First-principles data

- CrGaBr2F (P4/mmm), no spin: RPA@r²SCAN (remark: doubtful: it includes the strain energy of another functional's geometry) energy difference ΔE relative to the ferromagnetically initialised solution 2064 meV per Cr atom